Calculated properties

| formula | symmetry | case | method | result | lab value |
|---|---|---|---|---|---|
| V2CoNiSi2 | P-4m2 | - | PBE | length of lattice vector a 3.850 angstrom; unit cell dimension c 5.451 angstrom | - |
| niggliite (PtSn) | - | - | PBEsol | length of lattice vector a 4.123 angstrom; unit cell dimension c 5.441 angstrom; density 13.01 g/cc; mean nearest-neighbour distance 2.731 angstrom; smallest interatomic separation 2.720 angstrom | a = 4.1, c = 5.42 Å (NiAs type), density 13.18 g/cm³ (niggliite, nickeline group) |
| ordered Ga0.75Al0.25N | Pm | - | PBEsol | length of lattice vector a 5.144 angstrom; lattice constant b 3.166 angstrom; unit cell dimension c 5.480 angstrom; density 5.436 g/cc; mean nearest-neighbour distance 1.919 angstrom; conventional-cell β 90.04 ° | - |
| HgZn5S5Te | P3m1 | cadmium-on-zinc substitution (Cd_Zn) (site 5 of 5), 1 in every 15 substituted | PBE | length of lattice vector a 3.981 angstrom; unit cell dimension c 20.00 angstrom; average nearest-neighbor distance at the 4-coordinate dopant site 2.559 angstrom; relative change in mean atomic volume 1.451 % | - |
| TiNbAlC | P63mc | - | PBE | length of lattice vector a 3.078 angstrom; unit cell dimension c 13.92 angstrom; density 5.228 g/cc; mean nearest-neighbour distance 2.322 angstrom; smallest interatomic separation 2.110 angstrom | - |
| B2 IrAl | - | - | PBEsol | length of lattice vector a 2.989 angstrom; density 13.63 g/cc; mean nearest-neighbour distance 2.589 angstrom; smallest interatomic separation 2.589 angstrom | a = 2.988 Å (B2, Ir-rich, nominal 49 at.% Al, ingot alloy, XRD), density 13.709 g/cm³ (X-ray) |
| In2GaAlAs4 | R3m | - | LDA | length of lattice vector a 4.122 angstrom; unit cell dimension c 40.40 angstrom | - |
| MgSnO2 | P21/m | - | PBEsol | length of lattice vector a 4.979 angstrom; lattice constant b 3.516 angstrom; unit cell dimension c 7.459 angstrom; density 4.571 g/cc; mean nearest-neighbour distance 2.035 angstrom; conventional-cell β 103.1 ° | - |
| cadmium metastannate (CdSnO3) | R32 | - | PBEsol | length of lattice vector a 5.572 angstrom; unit cell dimension c 14.41 angstrom | - |
| CdZnIn4O8 | I-4m2 | - | PBEsol | length of lattice vector a 6.400 angstrom; unit cell dimension c 9.049 angstrom | - |
| ZrSSe | - | phosphorus-on-sulfur substitution (P_S) in a sheet, 1 in every 12 substituted | r²SCAN | length of lattice vector a 3.737 angstrom; separation of the outermost nuclei along the surface normal 3.110 angstrom; average nearest-neighbor distance at the 3-coordinate dopant site 2.537 angstrom; relative change in area per atom -0.661 % | - |
| PtSeTe | - | two-dimensional structure | r²SCAN | length of lattice vector a 3.849 angstrom; mean nearest-neighbour distance 2.595 angstrom; separation of the outermost nuclei along the surface normal 2.714 angstrom; average distance from Se to its 3 nearest neighbors 2.576 angstrom | - |